Simulation summary

r²SCAN+rVV10 gives RbTlSn2Br6 (C2/c) an energy of formation of -1.07 eV/atom.
r²SCAN + SOC gives Ca2MgF6 (P42/mnm) a valence spin splitting of 0.00 meV, a valence spin splitting coefficient α of 0.00 eV Å, a conduction spin splitting of 0.00 meV and a conduction spin splitting coefficient α of 0.00 eV Å.
DFT (r2SCAN) predicts that NdAgAs2 (Pnma) has a plasma frequency of 2.29 eV, a rms Fermi velocity of 6.22 ×10⁵ m/s, a resistivity times mean free path of 61.8 ×10⁻¹⁶ Ω m², a lowest plasma frequency of 0.70 eV, a highest plasma frequency of 3.23 eV and a resistivity times mean free path along best axis of 33.6 ×10⁻¹⁶ Ω m².
r²SCAN shifted to the HSE06 gap gives RuSbO4 (P21/c) a refractive index at 589 nm (at 6° from a) of 2.99, a refractive index at 589 nm (along b) of 3.10 and a refractive index at 589 nm (nearly perpendicular to the ab plane) of 3.28.
DFT (r2SCAN) gives CaCoIn4 (Pmma) an electrons per atom (filled shells, Co 3d) of 8.0, a band centre from the Fermi level (filled shells, Co 3d) of -1.36 eV, an electrons per atom (filled shells, In 5s) of 1.2, a band centre from the Fermi level (filled shells, In 5s) of -5.56 eV, an electrons per atom (filled shells, In 5p) of 2.3 and a band centre from the Fermi level (filled shells, In 5p) of -3.10 eV.
DFT (r2SCAN) gives YSc2Ni (Pnma) a magnetisation of 0.11 T and a spin polarisation at Fermi level of 32 %.
r²SCAN+U gives Bi4MnFe3O12 (P1) a mean Bader basin volume (Bi) of 17.8 Å³, a mean Bader basin volume (Mn) of 7.9 Å³, a mean Bader basin volume (Fe) of 7.7 Å³ and a mean Bader basin volume (O) of 12.4 Å³.
DFT (r2SCAN) predicts that V4ZnAlN2 (P-6m2) has an electrons per atom (filled shells, V 3d) of 3.8, a band centre from the Fermi level (filled shells, V 3d) of -2.51 eV, an electrons per atom (filled shells, Zn 3d) of 9.9, a band centre from the Fermi level (filled shells, Zn 3d) of -7.16 eV, an electrons per atom (filled shells, Al 3p) of 2.3 and a band centre from the Fermi level (filled shells, Al 3p) of -3.68 eV.
DFT (r2SCAN) gives La2TiPt4Ge3 (P-4m2) a mean Bader charge (La) of 1.61 e, a mean Bader charge (Ti) of 1.38 e, a mean Bader charge (Pt) of -1.28 e and a mean Bader charge (Ge) of 0.18 e.
DFT (r2SCAN) predicts that Zr5CS5 (C2/m) has a field gradient Vzz (C) of 2.14 ×10²¹ V/m² and a field gradient's asymmetry (C) of 0.20.
r²SCAN shifted to the HSE06 gap predicts that MgGa2TeO6 (C2/c) has an onset of direct absorption at 1 per μm of 4.30 eV, a calculated onset above band gap of 0.03 eV, an onset of direct absorption at 10 per μm of 4.58 eV, a direct absorption at 589 nm of 0.00 per μm and an efficiency of an ideal solar cell 0.5 μm thick by direct absorption of 0.0 %.
DFT (r2SCAN) predicts that HfZrB4 (P6/mmm) has a states at the Fermi level of 0.090 per eV per atom.
DFT (r2SCAN) predicts that Nb2CoP (P21/m) has a mean Bader charge (Nb) of 1.14 e, a mean Bader charge (Co) of -0.91 e and a mean Bader charge (P) of -1.38 e.
DFT (r2SCAN) gives Ta2Pd9Ga (P4/mmm) a resistivity times mean free path along worst axis of 41.3 ×10⁻¹⁶ Ω m².
DFT (r2SCAN) gives CeMgTl (P-62m) a reflectance (450 nm) of 55 %, a reflectance (550 nm) of 60 %, a reflectance (633 nm) of 60 % and a reflectance (650 nm) of 60 %.
hybrid DFT (HSE06) gives CsIF6 (R-3) a calculated band gap of 5.29 eV.
r²SCAN+rVV10 gives Tl4La3CeS8 (R-3m) a magnetisation of 0.025 T.
r²SCAN+rVV10 predicts that BaCdSbI (R-3m) has a mean Bader basin volume (Ba) of 29.0 Å³, a mean Bader basin volume (Cd) of 25.4 Å³, a mean Bader basin volume (Sb) of 42.1 Å³ and a mean Bader basin volume (I) of 56.6 Å³.
DFT (r2SCAN) gives Li4HoSc3Se8 (R-3m) a hole mass (in the ab plane) of 0.54 m_e and a hole mass (along c) of 1.3 m_e.
DFT (r2SCAN) predicts that BaNi2Ge2 (C2/m) has an absorption of a small sphere in water (400 to 700 nm) of 22 μm²/μm³ and an absorption of a small sphere in water (700 to 1350 nm) of 6.3 μm²/μm³.
DFT (r2SCAN) gives Y6Ag5Ge (Cmmm) a calculated band gap of 0.00 eV.
r²SCAN+rVV10 gives RhH2F6 (C2/c) an electrons per atom (filled shells, Rh 4d) of 6.7, a band centre from the valence band top (filled shells, Rh 4d) of -3.19 eV, an electrons per atom (filled shells, H 1s) of 0.2, a band centre from the valence band top (filled shells, H 1s) of -6.31 eV, an electrons per atom (filled shells, F 2p) of 5.5 and a band centre from the valence band top (filled shells, F 2p) of -3.58 eV.
r²SCAN+rVV10 predicts that (NH4)2Pt(C2O4)2·2H2O (P21/c) has a field gradient Vzz (N) of -0.40 ×10²¹ V/m², a field gradient's asymmetry (N) of 0.18, a quadrupole coupling size (N) of 0.197 MHz and a highest NQR line (N) of 0.157 MHz.
DFT (r2SCAN) gives IrF4 (P212121) an energy of formation of -1.56 eV/atom.
DFT (r2SCAN) predicts that Zn(H2PO2)2·H2O (P21/c) has a bulk modulus of 35 GPa.
DFT (r2SCAN) predicts that Ca3Pt2P4 (C2/m) has a plasma frequency of 3.61 eV, a rms Fermi velocity of 5.30 ×10⁵ m/s, a resistivity times mean free path of 23.3 ×10⁻¹⁶ Ω m², a lowest plasma frequency of 1.84 eV, a highest plasma frequency of 5.04 eV and a resistivity times mean free path along best axis of 13.9 ×10⁻¹⁶ Ω m².
DFT (r2SCAN) gives NaMg4Os2H13 (P63/mmc) a distance to the next valence band of 0.00 eV.
DFT (r2SCAN) gives MoCoB3 (Cmcm) a mean Bader charge (Mo) of 1.07 e, a mean Bader charge (Co) of 0.26 e and a mean Bader charge (B) of -0.44 e.
DFT (r2SCAN) predicts that Na3MnAs2 (Ibam) has a states at the Fermi level per eV per atom of its element (Mn 3d) of 0.20, a states at the Fermi level per eV per atom of its element (As 4s) of 0.010 and a states at the Fermi level per eV per atom of its element (As 4p) of 0.48.
r²SCAN + SOC predicts that C14H12O8SZn (P2/c) has a r2SCAN gap with the coupling of 3.62 eV.
DFT (r2SCAN) predicts that Cu3OF5 (P-1) has an electron density of states mass of 9.6 m_e, an effective density of conduction states at 300 K of 7.4e+20 per cm³, a distance to the next conduction band of its spin of 0.01 eV, a hole mass of 6.7 m_e, a hole density of states mass of 7.6 m_e and an effective density of valence states at 300 K of 5.3e+20 per cm³.
DFT (r2SCAN) predicts that UIrGe (Pnma) has a shear modulus of 53.7 GPa, a Young's modulus of 145 GPa, a Poisson ratio of 0.34, a density of 14.6 g/cm³, a hydrostatic bulk modulus of 151 GPa and a universal anisotropy index of 0.24.